Computed values

ReF6 (R-3, No. 148) by r2SCAN+D3(BJ) (remark: doubtful) -> V/N 14.0 A^3/atom